Computed values

We ran r2SCAN+rVV10 on 2Cl_Se (adjacent sites, opposite Se planes) in freestanding 1L 2H-WSe<sub>2</sub> and found that its thermodynamically stable charge state with the Fermi level at mid-gap is 0.00 e.
When substitutional Si–S vacancy complex, with Si at the Mo site, in freestanding monolayer 2H-MoS<sub>2</sub> is calculated with rev-vdW-DF2, the thermodynamically stable charge state with the Fermi level at mid-gap is 0.00 e.